DFT results

r2SCAN predicts that germanium substituting for carbon in B<sub>2</sub>CLaPt<sub>2</sub> [I4/mmm, tetragonal] (substituted fraction x = 1/5) has a lattice parameter a of 3.944 angstrom, a unit-cell parameter c of 10.86 angstrom, a mean dopant-site bond length (CN = 2) of 2.065 angstrom and a relative change in mean atomic volume of 4.176 %. r2SCAN predicts that In substituting for Sn in Gd3SnO [C222] (1 in 6) has a DOS near E<sub>F</sub> (about ±0.4 eV) of 0.684 states/eV per atom, a spin polarization near the Fermi level of 0.09 %, a net magnetic moment of the simulation cell (spin only) of 0.201 μB and a max. atomic spin moment m<sub>s</sub> of 7.146 μB. r²SCAN+SOC gives the (10-10) surface of CaCu2Ge [P63/mmc] (3.6 Å film) (remark: doubtful) a DOS near E<sub>F</sub> (about ±0.2 eV) of 0.336 states/eV per atom. HSE06 gives the (110) surface of La2NiSn4 [Amm2] (4.8 Å film) (remark: doubtful: it includes the strain energy of another functional's geometry) a surface formation energy of 0.98 J/m2. r²SCAN+D3(BJ) predicts that a freestanding sheet of PtSe<sub>4</sub>Zr [C2/m, monoclinic] (1 ML) has a formation energy per atom of -0.89 eV atom⁻¹. HSE06 gives a (110) slab of Ba<sub>2</sub>InZn [Fm-3m, cubic] (slab thickness = 11.6 Å) a theoretical electronic band gap of 0.00 eV. r2SCAN gives the neutral sulfur vacancy (next to 1 Ca and 5 Sr) in CaS<sub>5</sub>Sr<sub>4</sub> [I4/mmm, tetragonal] (calculated in a cell of 30 atoms) an average outward displacement of the defect's nearest neighbors of 0.002 angstrom and a maximum atomic displacement in the host lattice of 0.034 angstrom. LDA gives B<sub>6</sub>Ni<sub>3</sub>Y<sub>2</sub> [Cmmm, orthorhombic] a DOS near E<sub>F</sub> (about ±0.4 eV) of 0.387 states/eV per atom. PET-OMat-S (machine-learned potential) predicts that a (010) slab of AlIn<sub>3</sub>N<sub>3</sub>P [Cm, monoclinic] (slab thickness = 7.1 Å) has a surface formation energy of 0.93 J/m2. r2SCAN gives Fe substituting for Ag in PtAg3 [Pm-3m] (16.7% Fe) a DOS near E<sub>F</sub> (about ±0.4 eV) of 0.402 states/eV per atom, a spin polarization near the Fermi level of -40.34 %, a net magnetic moment of the simulation cell (spin only) of 3.628 μB and a max. atomic spin moment m<sub>s</sub> of 3.370 μB. PET-OMat-S (machine-learned potential) predicts that Ag<sub>3</sub>GeSi<sub>2</sub>Y<sub>3</sub> [P-62m, hexagonal] has a bulk modulus B of 84 GPa. r2SCAN gives I<sub>4</sub>LiMnNa [I-4, tetragonal] a hole effective mass (harmonic mean over directions) of 1.238 mₑ, a shear modulus (VRH average) of 2.37 GPa, a VRH-averaged elastic modulus E of 6.44 GPa, an elastic tensor component C<sub>11</sub> of 10.16 GPa, an elastic tensor component C<sub>12</sub> of 4.94 GPa and an elastic tensor component C<sub>13</sub> of 7.01 GPa. r2SCAN gives Cd<sub>5</sub>Ge<sub>2</sub>La<sub>8</sub>Mg [I4/mmm, tetragonal] a formation energy per atom of -0.47 eV atom⁻¹. HSE06 predicts that titanium substituting for vanadium in F<sub>4</sub>OV<sub>2</sub> [P-1, triclinic] (substituted fraction x = 1/8) has a lattice parameter a of 4.891 angstrom, a lattice parameter b of 5.573 angstrom, a unit-cell parameter c of 6.803 angstrom, a mean dopant-site bond length (CN = 6) of 1.955 angstrom and a relative change in mean atomic volume of 2.131 %. r2SCAN predicts that a (11-20) slab of CuRh<sub>3</sub> [R-3m, rhombohedral] (slab thickness = 5.3 Å) has a DOS near E<sub>F</sub> (about ±0.2 eV) of 1.794 states/eV per atom. r2SCAN gives a (110) slab of CNNaS [Pnma, orthorhombic] (slab thickness = 9.6 Å) an ionization energy of 5.42 eV. PBEsol predicts that the neutral titanium vacancy (site 4 of 4) in GeSb<sub>7</sub>Ti<sub>4</sub> [Pm, monoclinic] (24-atom supercell, referenced to the pure elements) has an E<sub>f</sub> of 2.31 eV. MACE-MPA-0 (machine-learned potential) predicts that BaNiSi [Cmce] (remark: without LO-TO splitting) has a highest phonon wavenumber at q = 0 (without LO–TO splitting) of 400 1/cm. HSE06 predicts that CoFe<sub>6</sub>MnNi<sub>6</sub>Pt<sub>2</sub> [Cm, monoclinic] (remark: doubtful: it includes the strain energy of another functional's geometry) has a MnFe<sub>3</sub>PtNi<sub>3</sub>–CoFe<sub>3</sub>PtNi<sub>3</sub> mixing energy (Cm endmembers as reference) of -15.56 meV atom⁻¹. PBEsol+DMFT gives Al<sub>2</sub>CoPt [P4/mmm, tetragonal] a theoretical electronic band gap of 0.00 eV. rVV10 gives a freestanding sheet of Br<sub>6</sub>Ca<sub>2</sub>Hg [C2/m, monoclinic] (2-layer-thick film) (remark: doubtful) a hole effective mass (harmonic mean over directions) of 0.912 mₑ. PBEsol gives bismuth substituting for tellurium in Pb<sub>4</sub>Se<sub>3</sub>Te [P4/mmm, tetragonal] (substituted fraction x = 1/4) (remark: doubtful: the moment doesn't fit the electron count, so bands are partly filled on this k-mesh) a theoretical ε(lowest unoccupied) − ε(highest occupied) of 0.000 eV. PET-OMAD-S (machine-learned potential) predicts that Ag<sub>2</sub>AuBa<sub>4</sub> [C2/m, monoclinic] (remark: without LO-TO splitting) has a highest phonon wavenumber at q = 0 (without LO–TO splitting) of 101 1/cm. rVV10 gives a sheet of WReSe4 [Pmmn] (1 layer) a DOS near E<sub>F</sub> (about ±0.2 eV) of 0.409 states/eV per atom.